Simulation summary

formula  system  functional  remark  result
O transport along the Σ9 (221) symmetric [1-10]-tilt grain boundary in face-centered cubic Au  -  RPBE  the same calculation in r2SCAN missed its lab check  activation energy including any defect formation (along [1-10]) 0.20 eV; activation energy including any defect formation (along [11-4]) 0.62 eV; activation energy in the easiest direction minus the bulk's -0.37 eV; activation energy in the easiest direction minus the bulk's, plus the segregation energy -0.67 eV
Pca2_1 Hf0.5Zr0.5O2 (100) slab in vacuum (6 cation layers)  P along the c axis, layer-ordered Hf/Zr with one cation species per plane, (1×2) in-plane cell, bare surfaces, 2 Ga on Hf sites and 1 O vacancy per 51 Å², dopants at the film centre  r2SCAN+rVV10  not checked against measurements; the doped film is only metastable; its sign can depend on which middle layer the dopants took  change on doping in the vacuum-level step (face with the higher vacuum level before doping minus face with the lower vacuum level before doping) 0.68 eV
silicon  Se(Si)-Cl(i) pair, charge 0, spin 1/2, about Cs symmetry, nucleus: Si with 4 Si at 2.35 to 2.36 Å, 4.65 Å from the atom with the most spin, mean of 2 alike  DD-PBE0 on HSE06 geometries  probably depends on the cell's size; sensitive to the k-mesh  net spin on the atom (in its Voronoi cell) 0.004 electrons
a (001) superlattice of rock-salt MgO and ZnO  1 and 1 cation planes in turn, stress-free  DFT (PBEsol)  not checked against measurements  energy relative to 0.5 rock-salt MgO + 0.5 wurtzite ZnO 95.8 meV per formula unit
gaseous ClF4  name: chlorine tetrafluoride  G0W0@ωB97X-D3(BJ)//ωB97X-D3(BJ)  not checked against measurements  binding energy of occupied level 13 (counted from the highest, with levels of like energy grouped) 21.2 eV; binding energy of occupied level 14 (counted from the highest, with levels of like energy grouped) 28.2 eV; binding energy of occupied level 15 (counted from the highest, with levels of like energy grouped) 28.8 eV; binding energy of occupied level 16 (counted from the highest, with levels of like energy grouped) 37.1 eV; binding energy of occupied level 17 (counted from the highest, with levels of like energy grouped) 38.0 eV; binding energy of occupied level 18 (counted from the highest, with levels of like energy grouped) 39.9 eV
the reaction MoF6* → MoF5* + F* on Si-terminated Mo3Si(110) precovered with 7.4 Cl per nm²  1.35 nm² cell  harmonic transition-state theory on RPBE//rev-vdW-DF2  the layer rearranges into a higher form than its reference, and a lower one may exist; any barrier to entering the layer is left out; may be too fast, as any rise to the separated fragments isn't counted  log10 of the reaction probability per collision from the gas (300 °C, if the layer doesn't block it) -7.6
wurtzite ZnO(10-10) hydroxylated to 3.0 terminal and 3.0 bridging OH plus 3.0 adsorbed H2O per nm²  surface O atom (bonded to Zn, and to Ti of the adsorbate; accepting an H bond from O; 0.1 Å below the adsorbate-free surface's top heavy atom) beside the adsorbed product of the step O-H* + TiCl4 → O-TiCl3* + HCl, coverage 0.75 × 10¹⁴ cm⁻²  r2SCAN on r2SCAN+rVV10 geometries  the product may have lower forms  Bader charge of O (ground state) -1.08 e; Bader charge of O (with the core hole, counting its charge) -0.69 e
single carbon atom on the (110) face of aluminum  -  RPBE  not checked against measurements  adsorption energy from the free atom (negative if bound) -6.374 eV
gaseous InMe2(SiMe3)  name: dimethyl(trimethylsilyl)indium  binary-encounter-Bethe (BEB) theory on G0W0 levels//ωB97X-D3(BJ)  this method missed its lab check  peak total electron-impact ionization cross section 25.1 Å²
amorphous Al2O3 with 7.2 F atoms/nm²  O atom (bonded to H and O, and to Al of the surface) of intact adsorbed H2O2, coverage 0.90 × 10¹⁴ cm⁻²  PBEsol ΔSCF on r2SCAN+rVV10 geometries  its lab check passed, but had no case like this; one small patch, and a learned potential made the glass; the surface is metastable, as it has a lower form; a bond of the surface opens; less sure, as electrons probably drifted into a level that the hole pulls down  core-level O 1s binding energy (from the vacuum level of the adsorbate-free surface, calibrated to one measured line) 542.31 eV; core-level O 1s binding-energy shift (relative to the substrate's own line) 4.57 eV
Si on Al's site near the interface of Al2O3 on Si(001)  lower Si(001)/a-Al2O3 interface (interface 2), 1.6 Å into the a-Al2O3, site bonded to 4 O  HSE06 hybrid DFT  one site in one model; one charge is only metastable; the glass itself may hold the carrier; this method missed its lab check; includes rebonding  mass-weighted displacement ΔQ between the charge states (+1/-1) 10.9 amu^½ Å
non-crystalline In–Ga–Zn oxide with [In]:[Ga]:[Zn] = 3:1:1  O atom (neighbours Ga at 1.84 Å (which has 4 O), Ga at 1.98 Å (5 O), In at 2.14 Å (6 O); 2.47 Å from the defect) at interstitial H (charge -1; as H on metal; nearest metals Ga at 1.8 Å, In at 1.9 Å, Zn at 3.0 Å, In at 3.4 Å and In at 3.4 Å)  r2SCAN meta-GGA  such values missed their lab check; a learned potential made the glass; usually not the lowest form at this charge  quadrupole coupling C_Q of ¹⁷O 3.50 MHz; field-gradient asymmetry η 0.66